Simulation summary

HSE06 run on K₂AgVCl₆ (P3̄m1), (101̄0) face, 5.9 Å thick film finished: computed band gap = 2.7 eV
HSE06 run on Rb4BeP2, (11-20) film, about 9 Å thick (on the ordered crystal's own axes), with Mg for the outermost Be finished: ionization energy = 2.9 eV
PET-OMat-S (machine-learned potential) run on VNi₂Ga (I4/mmm) (remark: doubtful: it relaxed to a cell whose proportions differ from the given one's by over 8%) finished: shear modulus (Hill average) = 34.89 GPa, Young's modulus (Hill average) = 98.33 GPa, elastic constant C11 = 280.3 GPa, elastic constant C12 = 81.42 GPa, elastic constant C13 = 178.3 GPa, elastic constant C33 = 184.9 GPa
HISS run on Nb2MoSi2 (P4/mbm) finished: density of states within about 0.4 eV of the Fermi level = 0.427 states/eV per atom